Simulation summary

C2H6O6S2Zn (Cc) was studied in DFT-HSE06, where its calculated minimum direct band gap equals 5.50 eV and its calculated band gap in the presence of spin-orbit coupling equals 5.46 eV.